First-principles data

clean Si(001)-(2×1) surface, band of the wag of SiH2 bonded to C and Si (mixed with the C-Si stretch of SiH2 bonded to C and Si; one mode per cell) at the reacting site after the step Si2H6(g) → Si2H5* + H* (at the two atoms of one dimer (bare Si and bare C)), computational cell 2.4 nm² in area by r2SCAN+rVV10 (remark: the product may have lower forms) => assigned motion's contribution to the vibrational band 32 %
ruthenium (Ru) [P6₃/mmc, No. 194], P bound to a monovacancy, P neighboring 12 Ru, incl. vacancy formation, μ_P from PH₃ with H₂ as product by r²SCAN (remark: not checked against measurements) => solution energy E_sol excluding zero-point energy 0.36 eV, heat of solution with zero-point correction 0.14 eV
amorphous InGaZnO₄ generated with a cooling rate of 270 K/ps, In atom (bonded to 6 O; 4.00 Å from the defect) at interstitial H (charge -1; as a hydroxyl; nearest metals Ga at 2.4 Å, In at 2.5 Å, Zn at 2.6 Å, In at 2.7 Å and Zn at 2.7 Å) by LAK on r2SCAN geometries (remark: such values missed their lab check, which had only other elements; a learned potential made the glass; it may ionize in a larger cell; metals trap two of the electrons, and in HSE06 such forms are almost never as stable as charge +1; includes a lasting rearrangement of the glass) => quadrupole coupling constant C_Q of ¹¹⁵In 122 MHz
perovskite (SrTiO₃)_8 containing 2 substitutional Zr at Ti positions, monoclinic Cc, single special quasirandom structure at zero stress, pseudocubic axes a ≤ b ≤ c by PBEsol on r2SCAN+rVV10 geometries (remark: not checked against measurements) => average Born effective charge of Sr along the a axis 2.55 e, ⟨Z*bb⟩ of Sr 2.55 e, mean cc component of the Born effective charge tensor of Sr 2.52 e, average Born effective charge of Zr along the a axis 6.58 e, ⟨Z*bb⟩ of Zr 6.58 e, mean cc component of the Born effective charge tensor of Zr 6.06 e
3-layer stack of InSe in AbbA BccB CbbC stacking, atomic planes listed from the bottom, A/B/C for anions and a/b/c for cations by HSE06 on r2SCAN+rVV10 geometries (remark: not checked against measurements) => Ev relative to the top-surface vacuum level (maximum at k = 0.13 × ΓM from Γ) -6.020 eV, VBM weight on layer 1 from the bottom 27 %, VBM weight on layer 2 from the bottom 48 %, VBM weight on layer 3 from the bottom 24 %, CBM energy at the Γ point referenced to the top-surface vacuum level -4.376 eV, layer-projected weight of the conduction band minimum (CBM) on layer 1 from the bottom 29 %
Mo(110) (clean surface), ethanol adsorbed, 1.12 nm² of surface per supercell by transition-state theory on optB88-vdW//r2SCAN+rVV10 (remark: not checked against measurements) => Arrhenius activation energy for molecular desorption (250 °C) 0.86 eV, log10[k_des,mol (s⁻¹)] at 150 °C 6.4, log10[k_des,mol (s⁻¹)] at 250 °C 8.4, log10[k_des,mol (s⁻¹)] at 350 °C 9.7, log10[k_des,mol (s⁻¹)] at 450 °C 10.6
aqueous oxidation of the Si-H bond of Si-H on the dimer of a nine-atom cage cut from Si(100) and capped with H (a cluster model of silicon) by H2O2, 3 additional explicit water molecules, 1 M etchant, stepwise oxidation by r2SCAN-D4/SMD//B3LYP-D4 (remark: this method missed its lab check) => overall free-energy barrier ΔG‡ (25 °C, largest climb from the reactants or any earlier minimum) 95.5 kJ mol⁻¹, log10(k_Eyring/s⁻¹) per bond at 25 °C with 1 mol/L etchant -3.9
[CrO₂(O₂)(OH)]- in aqueous media, roughly trigonal bipyramidal, singlet, ligand bound by 2 O; ligand, in any protonation state: peroxide by B3LYP-D4/C-PCM with no outer waters => length of the shortest bond between Cr and the ligand's O 1.824 Å, longest bond length from Cr to the ligand's O 1.857 Å, Cr–O distance (terminal oxo) 1.587 Å, r(Cr-OH) 1.831 Å